Computed values

Within TM, PuNiC<sub>2</sub> (space group Amm2) is found to have a density of states within about 0.2 eV of the Fermi energy of 0.979 states/eV per atom, a mean Fermi speed of 1.308 10⁵ m/s, a near-E<sub>F</sub> spin polarization of 70.36 % and a max. atomic spin moment m<sub>s</sub> of 4.971 Bohr magnetons.
Within HSE12s, the (010) face of Hf<sub>3</sub>TaNb<sub>2</sub>C<sub>6</sub> (space group C2/m) (14.4 Å thick) is found to have a density of states within about 0.2 eV of the Fermi energy of 0.227 states/eV per atom.